{"formula": "tetragonal scandium titanium phosphide ScTiP", "sg": "P4/nmm, No. 129", "xc": "vdW-DF", "density of states N(E) averaged over approximately EF ± 0.4 eV [states/eV per atom]": 0.815}
{"formula": "monoclinic Ag2CdGeTeSe3", "sg": "Cm, No. 8", "xc": "MACE-MPA-0 (machine-learned potential)", "cell volume per atom [Å³ per atom]": 28.9}
{"formula": "tetragonal calcium ruthenium oxide CaRuO4", "sg": "I41/a, No. 88", "xc": "DFT (PBEsol)", "remark": "without LO-TO splitting", "ω_max(Γ) [1/cm]": 819}
{"formula": "trigonal In2GaAs2Sb", "sg": "P3m1, No. 156", "case": "uniaxial strain ε = +0.8% along [0001]", "xc": "r²SCAN+SOC", "elastic strain energy [meV atom⁻¹]": 0.557, "uniaxial stress σ (positive in tension) [GPa]": 0.774}
{"formula": "CoGe", "sg": "Pnma", "case": "-2% biaxial strain in the (010) plane", "xc": "r2SCAN meta-GGA", "maximum first-shell Co–neighbour separation r_max [Å]": 2.424, "out-of-plane strain normal to (010) [%]": 3.849}
{"formula": "trigonal TiVSeTe3", "sg": "P3m1, No. 156", "xc": "rVV10", "density of states N(E) averaged over approximately EF ± 0.2 eV [states/eV per atom]": 0.488, "spin polarization near the Fermi level [%]": 4.25, "highest spin magnetic moment among all atomic sites [μB]": 1.046}
{"formula": "tetragonal Cd-Zr-Al compound CdZr2Al", "sg": "P4/mmm, No. 123", "xc": "r²SCAN+rVV10", "computed band gap Eg [eV]": 0.00}
{"formula": "tetragonal BeCu2SiS4", "sg": "I-42m, No. 121", "case": "+3% (100) biaxial strain", "xc": "AM05", "computed Eg^dir [eV]": 1.458}